the reaction Ru(cymene)(chd)* → Ru(cyclo[C(CH(CH2)(CH3))CHCHC(CH3)CHCH])(chd)* + H* on Ru(10-15), chd: 1,3-cyclohexadiene, cymene: p-cymene
functional: harmonic transition-state theory on r2SCAN+rVV10//rev-vdW-DF2
remark: the same calculation in rev-vdW-DF2 missed its lab check on barriers; an adsorbate's ring lies on the surface, and has nearly left its metal
log10 of the rate constant of the forward reaction in s⁻¹ at 200 °C: 6.8
log10 of the rate constant of the forward reaction in s⁻¹ at 300 °C: 7.8
log10 of the rate constant of the forward reaction in s⁻¹ at 400 °C: 8.5
lg(k$_{rev}$/s⁻¹) at 300 °C, site-normalised, unit coverages: 7.1

the reaction Ir(Cp)* + O* → Ir(cyclo[CCHCHCHCH])* + OH* on Ir(100)
functional: harmonic transition-state theory on rev-vdW-DF2
remark: this method missed its lab check on barriers
lg(k$_f$/s⁻¹) at 200 °C, site-normalised, unit coverages: -1.7
lg(k$_f$/s⁻¹) at 300 °C, site-normalised, unit coverages: 0.7
lg(k$_f$/s⁻¹) at 400 °C, site-normalised, unit coverages: 2.4

the reaction N2H4* → NH2NH* + H* on Rh(211) precovered with 1.7 (Cp) per nm², 1.78 nm² cell
functional: harmonic transition-state theory on RPBE//rev-vdW-DF2
remark: the search may have missed a lower arrangement of the layer
log10 of the rate constant of the forward reaction in s⁻¹ at 200 °C: 6.7
log10 of the rate constant of the forward reaction in s⁻¹ at 300 °C: 7.8
log10 of the rate constant of the forward reaction in s⁻¹ at 400 °C: 8.6
lg(k$_{rev}$/s⁻¹) at 300 °C, site-normalised, unit coverages: 1.8

dissociation of adsorbed CHCHNH$_2$ into CHCHNH* and H* on Al-terminated Ni$_2$Al$_3$(10$\bar{1}$1)
functional: harmonic transition-state theory on rev-vdW-DF2
remark: this method missed its lab check on barriers
log10 of the rate constant of the forward reaction in s⁻¹ at 200 °C: 5.3
log10 of the rate constant of the forward reaction in s⁻¹ at 300 °C: 6.8
log10 of the rate constant of the forward reaction in s⁻¹ at 400 °C: 7.9
lg(k$_{rev}$/s⁻¹) at 300 °C, site-normalised, unit coverages: -0.5

SiH$_2$Cl$_2$* → SiH$_2$Cl* + Cl* on Co/Si-terminated CoSi(100) with 0.6 iPr-dad per nm², 1.56 nm² cell, iPr-dad: 1,4-diisopropyl-1,4-diazabutadiene
functional: harmonic transition-state theory on r2SCAN+rVV10//rev-vdW-DF2
remark: the same calculation in rev-vdW-DF2 missed its lab check on clean surfaces' barriers; the energy of spin polarization is rev-vdW-DF2's; an adsorbed state may be short-lived; the barrier may be far too high, as the path may not begin at the reactant's lowest pose; the slab's lower magnetic state isn't used
log10 of the rate constant of the forward reaction in s⁻¹ at 200 °C: 7.6
log10 of the rate constant of the forward reaction in s⁻¹ at 300 °C: 8.5
log10 of the rate constant of the forward reaction in s⁻¹ at 400 °C: 9.1

reaction Hf(CH3O)(MeCp)(CH3)* → Hf(CH3O)(MeCp)* + CH3* on Hf/N-terminated HfN(100)
functional: harmonic transition-state theory on r2SCAN+rVV10//rev-vdW-DF2
remark: the same calculation in rev-vdW-DF2 missed its lab check on barriers; the saddle has no imaginary mode on a rigid slab
log10 of the rate constant of the forward reaction in s⁻¹ at 200 °C: 5.6
log10 of the rate constant of the forward reaction in s⁻¹ at 300 °C: 6.9
log10 of the rate constant of the forward reaction in s⁻¹ at 400 °C: 7.7
lg(k$_{rev}$/s⁻¹) at 300 °C, site-normalised, unit coverages: 6.8

reaction Ni(CH2CHCH2)(Cp)* → Ni(Cp)* + CH2CHCH2* on Ni-terminated δ-Ni2Si(100) (axes b < a < c)
functional: harmonic transition-state theory on rev-vdW-DF2
remark: this method missed its lab check on barriers; an adsorbate's ring lies on the surface, and has nearly left its metal; the saddle is mainly another motion than the bond's breaking
log10 of the rate constant of the forward reaction in s⁻¹ at 200 °C: 11.0
log10 of the rate constant of the forward reaction in s⁻¹ at 300 °C: 11.3
log10 of the rate constant of the forward reaction in s⁻¹ at 400 °C: 11.6

Mo(acac)3(ads) → Mo(acac)2(ads) + acac(ads) on acac-precovered Mo(110) (1.1 acac/nm²), 1.75 nm² cell, acac: acetylacetonate
functional: harmonic transition-state theory on r2SCAN+rVV10//rev-vdW-DF2
remark: the same calculation in rev-vdW-DF2 missed its lab check on clean surfaces' barriers; the layer rearranges into a higher form than its reference, and a lower one may exist; the barrier may be far too high, as the path may not begin at the reactant's lowest pose; close to its periodic image, so may depend on the cell's size; the search may have missed a lower arrangement of the layer; no saddle, and the path may rise further; may be too fast, as any rise to the separated fragments isn't counted
log10 of the rate constant of the forward reaction in s⁻¹ at 200 °C: 7.3
log10 of the rate constant of the forward reaction in s⁻¹ at 300 °C: 8.3
log10 of the rate constant of the forward reaction in s⁻¹ at 400 °C: 9.1

reaction Pt(CH3)3(Cp)* → Pt(CH2)(CH3)2(Cp)* + H* on Si-terminated PtSi(011) (axes b < a < c) precovered with 5.7 Cl per nm², simulation cell of 1.58 nm² in the surface plane
functional: harmonic transition-state theory on RPBE//rev-vdW-DF2
remark: the surface itself rearranges; the layer rearranges into a higher form than its reference, and a lower one may exist; may be too fast, as any rise to the separated fragments isn't counted; the reactant is unbound in this method, so this means little
log10 of the rate constant of the forward reaction in s⁻¹ at 200 °C: -29.0
log10 of the rate constant of the forward reaction in s⁻¹ at 300 °C: -22.0
log10 of the rate constant of the forward reaction in s⁻¹ at 400 °C: -17.1

reaction Ru(Me-amd)2(CO)2* → Ru(Me-amd)(CO)2* + Me-amd* on Ru/Si-terminated CsCl-type RuSi(110), Me-amd: N,N'-dimethylacetamidinate
functional: harmonic transition-state theory on rev-vdW-DF2
remark: this method missed its lab check on barriers; the path may rise further; only an estimate, as no saddle converged
log10 of the rate constant of the forward reaction in s⁻¹ at 200 °C: 8.1
log10 of the rate constant of the forward reaction in s⁻¹ at 300 °C: 8.8
log10 of the rate constant of the forward reaction in s⁻¹ at 400 °C: 9.3
lg(k$_{rev}$/s⁻¹) at 300 °C, site-normalised, unit coverages: -13.1
log10 of the reaction probability per gas-surface collision at 300 °C: -2.5

splitting of surface-bound SiH$_2$Cl$_2$ into adsorbed SiH$_2$Cl and one chlorine adatom on the silicon-terminated (112) face of tetragonal WSi$_2$ precovered with 18.5 tungsten atoms per square nanometer, simulation cell of 1.24 nm² in the surface plane
functional: harmonic transition-state theory on r2SCAN+rVV10//rev-vdW-DF2
remark: the same calculation in rev-vdW-DF2 missed its lab check on clean surfaces' barriers; the surface itself rearranges; an adsorbed state may be short-lived; it may split as it lands; the layer is metastable; only an estimate, as no saddle converged; further bonds break past the saddle
log10 of the rate constant of the forward reaction in s⁻¹ at 200 °C: 12.9
log10 of the rate constant of the forward reaction in s⁻¹ at 300 °C: 12.9
log10 of the rate constant of the forward reaction in s⁻¹ at 400 °C: 12.8

loss of one N(CH$_3$)$_2$ ligand from Al(N(CH$_3$)$_2$)2(Cp)* to give Al(N(CH$_3$)$_2$)(Cp)* and N(CH$_3$)$_2$* on the Al/Ir termination of IrAl(110)
functional: harmonic transition-state theory on optB88-vdW//rev-vdW-DF2
remark: the same calculation in rev-vdW-DF2 missed its lab check on barriers; an adsorbate's ring lies on the surface, and has nearly left its metal
log10 of the rate constant of the forward reaction in s⁻¹ at 200 °C: 1.5
log10 of the rate constant of the forward reaction in s⁻¹ at 300 °C: 3.6
log10 of the rate constant of the forward reaction in s⁻¹ at 400 °C: 5.1
lg(k$_{rev}$/s⁻¹) at 300 °C, site-normalised, unit coverages: 3.7

reaction Al(CH3)2Cl* → Al(CH3)2* + Cl* on Al-terminated θ-CuAl2(001) precovered with 3.8 (Cp) per nm², simulation cell of 1.83 nm² in the surface plane
functional: harmonic transition-state theory on r2SCAN+rVV10//rev-vdW-DF2
remark: the same calculation in rev-vdW-DF2 missed its lab check on clean surfaces' barriers; the surface itself rearranges; an adsorbed state may be short-lived; the barrier may be far too high, as the path may not begin at the reactant's lowest pose; the layer rearranges into a higher form than its reference, and a lower one may exist; the search may have missed a lower arrangement of the layer; only an estimate, as no saddle converged; may be too fast, as any rise to the separated fragments isn't counted
log10 of the rate constant of the forward reaction in s⁻¹ at 200 °C: -2.6
log10 of the rate constant of the forward reaction in s⁻¹ at 300 °C: 0.0
log10 of the rate constant of the forward reaction in s⁻¹ at 400 °C: 1.9

cleavage of HCHO* into HCO* + H* on a D0₂₃ ZrAl$_3$(110) slab terminated by Al
functional: harmonic transition-state theory on optB88-vdW//rev-vdW-DF2
remark: the same calculation in rev-vdW-DF2 missed its lab check on barriers
log10 of the rate constant of the forward reaction in s⁻¹ at 200 °C: 2.2
log10 of the rate constant of the forward reaction in s⁻¹ at 300 °C: 4.0
log10 of the rate constant of the forward reaction in s⁻¹ at 400 °C: 5.4
lg(k$_{rev}$/s⁻¹) at 300 °C, site-normalised, unit coverages: 7.2
log10 of the reaction probability per gas-surface collision at 300 °C: 0.0

fragmentation of surface-bound Al(CH$_3$)$_2$Cl into surface-bound Al(CH$_3$)Cl and CH$_3$ on RhAl(110) with Al/Rh termination and a pre-existing Rh adlayer of 15.8 atoms nm⁻², simulation cell of 1.01 nm² in the surface plane
functional: harmonic transition-state theory on rev-vdW-DF2
remark: this method missed its lab check on clean surfaces' barriers; an adsorbed state may be short-lived; it may split as it lands; no saddle, as the path falls straight to the products; may be too fast, as any rise to the separated fragments isn't counted
log10 of the rate constant of the forward reaction in s⁻¹ at 200 °C: 13.0
log10 of the rate constant of the forward reaction in s⁻¹ at 300 °C: 12.9
log10 of the rate constant of the forward reaction in s⁻¹ at 400 °C: 12.8

CH$_3$CH$_2$NHCH$_3$* dissociation to CH$_3$CHNHCH$_3$* + H* on the CoSi$_2$(110) surface exposing both Co and Si
functional: harmonic transition-state theory on r2SCAN+rVV10//rev-vdW-DF2
remark: the same calculation in rev-vdW-DF2 missed its lab check on barriers
log10 of the rate constant of the forward reaction in s⁻¹ at 200 °C: 4.9
log10 of the rate constant of the forward reaction in s⁻¹ at 300 °C: 6.2
log10 of the rate constant of the forward reaction in s⁻¹ at 400 °C: 7.1
lg(k$_{rev}$/s⁻¹) at 300 °C, site-normalised, unit coverages: 3.5
log10 of the reaction probability per gas-surface collision at 300 °C: -0.3